DFT results

β-Si₃N₄ [P6₃/m], initial structure: P63 | r2SCAN+D4 (remark: doubtful: it includes the strain energy of another functional's geometry) | structural energy difference relative to the I-43d form -90.66 meV atom⁻¹